Formula & Symmetry & System & lab value & Functional & Work function Φ [eV] \\
\hline
Au1 Zr8 & I4/mmm & (001) surface plane, 8.4 Å thin film & - & r2SCAN & 3.57 \\
I6 Li2 Te1 & - & point defect V_Li^{0} in a sheet, periodic cell with 63 atoms & - & r2SCAN & 6.61 \\
Nb4 Ru5 Zn1 & P4/mmm & (110) surface plane, 8.9 Å thin film & - & vdW-DF2 & 4.71 \\
Sr2AuN & R-3m & (11-20) surface, 5.7 Å film & - & vdW-DF2 & 3.27 \\
bcc Cr & - & (311) surface plane, 11.5 Å thin film & Cr (Im-3m): work function 4.4 eV (polycrystal, preferred literature value) & r2SCAN+rVV10 & 4.19 \\
In2 Ni1 Sc2 Sn4 & Cmmm & (100) surface plane, 4.2 Å thin film & - & PBEsol & 4.19 \\
Co6 Si6 Ta1 & P6/mmm & (10-11) surface plane, 7.3 Å thin film & - & r2SCAN & 5.07 \\
Cu1 Rh5 & C2/m & (110) surface plane, 6.8 Å thin film & - & AM05 & 4.40 \\
Ag1 Ge2 Hf1 & P4/nmm & (101) surface plane, 3.6 Å thin film & - & PBEsol & 4.58 \\
Co3 Mo1 W2 & Pmm2 & (110) surface plane, 4.3 Å thin film & - & PBEsol & 4.85 \\
TlSe-type In0.5Ga0.5Se & - & (100) surface plane, 8.1 Å thin film & - & HISS & 5.29 \\
Pd5Ag2 & C2/c & (100) surface, 12.3 Å film & - & r2SCAN+rVV10 & 4.91 \\
Al5 S8 & F-43m & (001) surface plane, 4.9 Å thin film & - & PBEsol & 6.18 \\
Al3 Ni2 Ta1 & P4/mmm & (110) surface plane, 6.1 Å thin film & - & WC & 4.39 \\
BaCaPt & P4/nmm & (100) surface, 9.4 Å film & - & HSE06 & 2.50 \\
Ir1 La2 Pd1 & Fm-3m & (110) surface plane, 5.0 Å thin film & - & rev-vdW-DF2 & 2.84 \\